DFT results

OH-terminated m-ZrO2(-111) (4.5 bridging OH nm⁻²), surface Zr atom (bonded to 6 O and H; 1.8 Å below the adsorbate-free surface's top heavy atom) beside intact adsorbed SiH2(NEt2)2, areal coverage of 0.75 per square nanometer | HSE06 ΔSCF on r²SCAN+rVV10 geometries (remark: its lab check passed, but had no case like this; a bond of the surface opens; less sure for a transition metal in a compound) | Zr 3d5/2 CLS relative to the substrate component: 0.10 eV